Computed values

Formula, System, Functional, Shortest bond from adsorbate O to surface Mo [Å]
"2,2,6,6-tetramethyl-3,5-heptanedione (enol) adsorbed on bare Mo(110)", "coverage 0.65 per nm², intact", vdW-DF2, 2.16